Calculated properties

Task: estimate the DFT (r2SCAN) result for an unsupported (110) film with a thickness of 0.21 nm, made of ruthenium monoaluminide (Pm-3m, no. 221) (number of atomic layers N = 1) (remark: not checked against measurements; magnetic here, unlike the bulk, perhaps spuriously).
Answer: formation energy per atom relative to the parent bulk crystal at 0 K 1.817 eV/atom and surface excess energy based on nominal area at 0 K 2.31 J m⁻²